Computed values

transition-state theory on optB88-vdW//r2SCAN+rVV10 run on W(110) (clean surface), MoOF4 adsorbed on a full inhibitor layer of bis(dimethylamino)dimethylsilane (bound by SiMe2(NMe2)2 → SiC4H12N* + C2H6N*; 1.3 per nm²), supercell area 1.48 nm², p_gas = 10 Pa (remark: not checked against measurements; with estimated vibrations) finished: log10 of the equilibrium fractional coverage by the intact molecule at 400 °C, ignoring reactions = -3.8